Formula	Space group	Case	Theory	Result
K2AuBi	Cmcm	-	r2SCAN+rVV10 shifted to the HSE06 gap	theoretical absorption onset relative to the band gap 0.35 eV; direct absorption edge (α = 10 μm⁻¹) 2.10 eV; coefficient of direct absorption for 589 nm light 11 per μm; photovoltaic efficiency limit of a 0.5 μm film from direct optical transitions 21.9 %
monoclinic Pd4AuSn	C2/m	tin-119 Mössbauer spectra	DFT (r2SCAN)	Sn isomer shift relative to CaSnO3 or SnO2 1.51 mm/s; quadrupole splitting ΔE_Q of Sn -0.60 mm/s; tin electric field gradient (V_zz) 7.15 ×10²¹ V/m²; η_Q(Sn) 0.33
Ti3Ge	I-4	-	DFT (r2SCAN)	compression modulus 127 GPa
Cu2AuSi	Pmm2	-	DFT (r2SCAN)	hyperbolic window width 0.00 eV; mean imaginary dielectric constant ε₂ due to interband transitions at wavelengths of 800 to 2500 nm 30
Sr2Pd5Sb3	Ibam	-	DFT (r2SCAN)	ρλ along the worst axis 31.3 ×10⁻¹⁶ Ω m²
Ca3(BO3)P	P63/mmc	-	DFT (r2SCAN)	oxygen electric field gradient (V_zz) -4.58 ×10²¹ V/m²; η_Q(O) 0.58; abs(C_Q) for O 2.83 MHz; highest NQR transition frequency for O 0.804 MHz
monoclinic Hg3Tl4S2	C2/m	-	r2SCAN+rVV10	σ_abs/V for a small spherical nanoparticle in water at λ = 400–700 nm 9.1 μm²/μm³; σ_abs/V for a small spherical nanoparticle in water at λ = 700–1350 nm 2.3 μm²/μm³
GeP2Se6	R3	-	r2SCAN+rVV10	in-plane (ab) hole effective mass 1.0 m0; c-axis hole effective mass 17 m0
triclinic Ba5Ti2N6	P-1	-	DFT (r2SCAN)	average Bader charge of Ba 1.34 e; average Bader charge of Ti 1.91 e; average Bader charge of N -1.75 e
tetragonal Y2Ni3AgSi4	P-4m2	-	DFT (r2SCAN)	Y 4d orbital occupancy per atom 2.3; band center ε_4d − E_F of occupied Y states -2.84 eV; Ni 3d orbital occupancy per atom 8.9; band center ε_3d − E_F of occupied Ni states -2.39 eV; Ag 4d orbital occupancy per atom 9.7; band center ε_4d − E_F of occupied Ag states -6.03 eV
cubic MoCr2	Fd-3m	-	DFT (r2SCAN)	unscreened plasma energy of the conduction electrons 3.51 eV; lowest bulk plasmon energy 10.88 eV; absorptance averaged over the solar spectrum in the opaque limit 37 %; luminous transmittance of a 10 nm thick film 11 %; mean imaginary dielectric constant ε₂ due to interband transitions at wavelengths of 800 to 2500 nm 51
K2Au2PaTe4	C2/m	-	r2SCAN+rVV10	V/N 32.5 Å³ per atom
monoclinic Hg3GaBr	C2	-	r2SCAN+rVV10	formation energy -0.18 eV per atom
monoclinic Mg2MnSbO6	P2_1/m	-	r2SCAN+U	c-axis hole effective mass 2.7 m0; m*_h,b 3.2 m0
monoclinic Ag3PdF6	P2_1/c	-	hybrid DFT (HSE06)	theoretical E_g 1.76 eV
tetragonal Fr2VCl5F	I4mm	-	r2SCAN+U+rVV10	formation energy -2.02 eV per atom
tetragonal Cs3SrAg2(SCN)7	I-42m	-	r2SCAN shifted to the HSE06 gap	refractive index for 589 nm light polarised normal to the c axis 1.94; index of refraction for c-polarized light (589 nm) 1.79
orthorhombic Ca2Cu5Ga4	Fmmm	-	DFT (r2SCAN)	ħω_p 4.19 eV; rms band velocity at the Fermi level 5.68 ×10⁵ m/s; product of resistivity and mean free path 17.2 ×10⁻¹⁶ Ω m²; minimum plasma frequency 4.07 eV; maximum plasma frequency 4.36 eV; resistivity × MFP along the best axis 15.2 ×10⁻¹⁶ Ω m²
Mg8In2Ga	C2/m	-	DFT (r2SCAN)	44 component of the elastic stiffness tensor in Voigt notation 22.2 GPa; 55 component of the elastic stiffness tensor in Voigt notation 15.4 GPa; 66 component of the elastic stiffness tensor in Voigt notation 23.4 GPa; 15 component of the elastic stiffness tensor in Voigt notation 0.1 GPa; 25 component of the elastic stiffness tensor in Voigt notation 1.2 GPa; 35 component of the elastic stiffness tensor in Voigt notation -0.6 GPa
Ni4Zn5	I4/mmm	-	DFT (r2SCAN)	average Bader charge of Ni -0.19 e; average Bader charge of Zn 0.15 e
FrCuMnF6	P-1	-	r2SCAN+U	average QTAIM atomic volume of Fr 40.7 Å³; average QTAIM atomic volume of Cu 8.8 Å³; average QTAIM atomic volume of Mn 7.6 Å³; average QTAIM atomic volume of F 14.3 Å³
triclinic ICl2	P1	-	r2SCAN+rVV10 shifted to the HSE06 gap	RI (long-wavelength limit) 2.20; high-frequency dielectric constant 4.86; real refractive index (589 nm) 2.42; zero-frequency electronic birefringence Δn(0) 0.591; birefringence at 589 nm 0.810; direct absorption edge (α = 1 μm⁻¹) 2.73 eV
monoclinic CaAc2ZrO6	P2_1/c	-	r2SCAN shifted to the HSE06 gap	direct absorption edge (α = 1 μm⁻¹) 6.27 eV; theoretical absorption onset relative to the band gap 0.19 eV; direct absorption edge (α = 10 μm⁻¹) 6.50 eV; coefficient of direct absorption for 589 nm light 0.00 per μm; photovoltaic efficiency limit of a 0.5 μm film from direct optical transitions 0.0 %
tetragonal TiW	P4/nmm	-	DFT (r2SCAN)	Fermi-level DOS projected onto Ti 3d orbitals (per eV per Ti atom) 0.92; Fermi-level DOS projected onto W 5d orbitals (per eV per W atom) 0.48